reaction HCl* → Cl* + H* on Ru/Si-terminated CsCl-type RuSi(110) precovered with 6.2 P per nm², slab cell with a surface area of 0.97 nm² by r²SCAN+rVV10//rev-vdW-DF2 (remark: the same calculation in rev-vdW-DF2 missed its lab check on clean surfaces' barriers; the surface itself rearranges) -> Ea of the reverse step, with the products adsorbed apart as the reference 0.76 eV
elementary step Si₂H₆(ads) + F(ads) → SiH₃SiH₂(ads) + HF(ads) on Si-terminated TaSi₂(101̄2) at a precoverage of 15.7 F nm⁻², slab cell with a surface area of 1.53 nm² by rev-vdW-DF2 (remark: this method missed its lab check on clean surfaces' barriers; the surface itself rearranges; the layer rearranges into a lower form than its reference; an adsorbed state may be short-lived; the layer has a lower arrangement that the search missed; the search may have missed a lower arrangement of the layer; may include a further rebuilding of the surface) -> Ea of the reverse step, with the products adsorbed apart as the reference 1.51 eV
HCOOH(ads) → CHOH(ads) + O(ads) on Ru(0001) with 1.3 nm⁻² of preadsorbed 1,5-cyclooctadiene, 1.59 nm² cell, cod: 1,5-cyclooctadiene by optB88-vdW//rev-vdW-DF2 (remark: the same calculation in rev-vdW-DF2 missed its lab check on clean surfaces' barriers; an adsorbed state may be short-lived) -> Ea of the reverse step, with the products adsorbed apart as the reference 1.18 eV
the reaction SiH3CH3* → CH3* + SiH3* on Si-terminated Mo3Si(110) precovered with 8.9 Si per nm², 1.35 nm² cell by RPBE//rev-vdW-DF2 (remark: the surface itself rearranges) -> Ea of the reverse step, with the products adsorbed apart as the reference 2.58 eV, transition-state energy referenced to the vapour-phase reactant 1.82 eV
reaction Si2H6* → 2 SiH3* on Ni/Si-terminated NiSi(111) precovered with 1.3 iPr-amd per nm², 1.54 nm² cell, iPr-amd: N,N'-diisopropylacetamidinate by r²SCAN+rVV10//rev-vdW-DF2 (remark: the same calculation in rev-vdW-DF2 missed its lab check on clean surfaces' barriers) -> Ea of the reverse step, with the products adsorbed apart as the reference 1.81 eV
surface reaction Si₃H₈(ad) → SiH₃SiH₂SiH₂(ad) + H(ad) on the Si termination of tetragonal WSi₂(112) in the presence of preadsorbed Si (9.6 atoms per nm²), slab cell with a surface area of 1.24 nm² by rev-vdW-DF2 (remark: this method missed its lab check on clean surfaces' barriers; the surface itself rearranges) -> Ea of the reverse step, with the products adsorbed apart as the reference 1.26 eV
SiH₄* → SiH₃* + H* step on Si-terminated NbSi₂(101̄2) at a N(CH₃)₂ precoverage of 3.9 nm⁻², slab cell with a surface area of 1.53 nm² by r²SCAN+rVV10//rev-vdW-DF2 (remark: the same calculation in rev-vdW-DF2 missed its lab check on clean surfaces' barriers; the layer rearranges into a higher form than its reference, and a lower one may exist) -> Ea of the reverse step, with the products adsorbed apart as the reference 0.65 eV, difference in gas-referenced transition-state energy between the covered and clean surfaces (covered − clean) 0.53 eV
the reaction Si3H8* → SiH3SiH2* + SiH3* on Co/Si-terminated CoSi(100) precovered with 1.9 (EtCp) per nm², 1.56 nm² cell by r²SCAN+rVV10//rev-vdW-DF2 (remark: the same calculation in rev-vdW-DF2 missed its lab check on clean surfaces' barriers; the slab's lower magnetic state isn't used) -> Ea of the reverse step, with the products adsorbed apart as the reference 1.63 eV, transition-state energy referenced to the vapour-phase reactant -2.87 eV
H₂O₂* → OOH* + H* on Cp-precovered Ir(111) (1.9 Cp/nm²), slab cell with a surface area of 1.61 nm² by optB88-vdW//rev-vdW-DF2 (remark: the same calculation in rev-vdW-DF2 missed its lab check on clean surfaces' barriers; an adsorbed state may be short-lived; the layer has a lower arrangement that the search missed) -> Ea of the reverse step, with the products adsorbed apart as the reference 0.77 eV